Calculated properties

When SnCdSb$_2$ (11$\bar{2}$0) (space group #156) (9.2-Å-thick slab) is calculated with optB88-vdW, the E$_{vac}$ − E$_{CBM}$ is 4.4 eV. When a free-standing 2D crystal of rhombohedral chromium(III) chloride (1-layer slab) is calculated with HSE06, the E$_{vac}$ − E$_{CBM}$ is 4.5 eV. We ran WC on a free-standing 2D crystal of Ga$_3$AlIn$_4$Se$_4$Te$_4$ (remark: doubtful) and found that its E$_{vac}$ − E$_{CBM}$ is 4.5 eV. We ran HSE06@PBE on a free-standing 2D crystal of 2H-lead(II) iodide (1-layer slab) and found that its E$_{vac}$ − E$_{CBM}$ is 3.5 eV. When NaSb (001) (space group #14) (5.6-Å-thick slab) is calculated with PBEsol, the E$_{vac}$ − E$_{CBM}$ is 2.2 eV. We ran PBE0@PBE on wurtzite beryllium oxide (11$\bar{2}$0) (space group #186) (13.5-Å-thick slab) and found that its E$_{vac}$ − E$_{CBM}$ is 0.7 eV. When BeO (P63mc) is measured, the electron affinity is 1.5 eV. We ran BLYP on a free-standing 2D crystal of Sb$_3$GaSe$_4$Te$_2$ (remark: doubtful) and found that its E$_{vac}$ − E$_{CBM}$ is 4.4 eV. When a sheet of Ga4TeSeS2 is calculated with r²SCAN (remark: doubtful), the E$_{vac}$ − E$_{CBM}$ is 4.0 eV. We ran HSE06@PBE on the (0001) surface of Si3As3N (space group P63/m) (3.8 Å film) and found that its E$_{vac}$ − E$_{CBM}$ is 3.3 eV. When a sheet of Sb₂SSeTe (space group R3m) (1 monolayer) is calculated with PBE+D3(BJ) (remark: doubtful), the E$_{vac}$ − E$_{CBM}$ is 4.5 eV. When AlGaInAs$_3$ (11$\bar{2}$0) (space group #156) (8.3-Å-thick slab) is calculated with r2SCAN+D3(BJ), the E$_{vac}$ − E$_{CBM}$ is 3.9 eV. We ran PBE0 on ordered ZnS$_{0.4}$Te$_{0.6}$ (11$\bar{2}$0) (space group #160) (8.2-Å-thick slab) and found that its E$_{vac}$ − E$_{CBM}$ is 2.8 eV. When a free-standing 2D crystal of boron nitride (space group #187) (1-layer slab) is calculated with r2SCAN+rVV10, the E$_{vac}$ − E$_{CBM}$ is 0.9 eV. In experiments on BN (cubic, F-43m), the electron affinity is -0.3 eV. When a free-standing 2D crystal of ordered GaTe$_{0.5}$Se$_{0.5}$ (space group #160) (1-layer slab) is calculated with PBE+rVV10L (remark: doubtful), the E$_{vac}$ − E$_{CBM}$ is 3.9 eV. We ran vdW-DF-cx on TaLa$_2$LiO$_6$ (010) (space group #14) (8.6-Å-thick slab) and found that its E$_{vac}$ − E$_{CBM}$ is 1.9 eV. When ilmenite sodium niobate (10$\bar{1}$1) (4.4-Å-thick slab) is calculated with PBEsol, the E$_{vac}$ − E$_{CBM}$ is 2.6 eV. We ran PBE on the (11-20) surface of KBiS2 (space group R-3m) (6.2 Å film) and found that its E$_{vac}$ − E$_{CBM}$ is 3.4 eV. We ran PBE on ScKBr$_4$ (010) (space group #65) (15.9-Å-thick slab) and found that its E$_{vac}$ − E$_{CBM}$ is 4.4 eV. We ran vdW-DF-cx on the (001) surface of ZrTiO4 (space group P21) (15.2 Å film) and found that its E$_{vac}$ − E$_{CBM}$ is 1.5 eV. When hexagonal germania (0001) (11.2-Å-thick slab) is calculated with PBE, the E$_{vac}$ − E$_{CBM}$ is 5.0 eV. When the (010) surface of CsCNO (space group Pnma) (9.6 Å film) is calculated with PBEsol, the E$_{vac}$ − E$_{CBM}$ is 1.1 eV. When InSc$_3$YN$_5$ (010) (space group #44) (4.6-Å-thick slab) is calculated with PBEsol, the E$_{vac}$ − E$_{CBM}$ is 2.7 eV. We ran WC on zinc-blende boron phosphide (110) (space group #216) (8.0-Å-thick slab) and found that its E$_{vac}$ − E$_{CBM}$ is 5.0 eV. We ran r²SCAN on the (010) surface of CaC2-II (space group C2/c) (6.1 Å film) and found that its E$_{vac}$ − E$_{CBM}$ is 3.0 eV.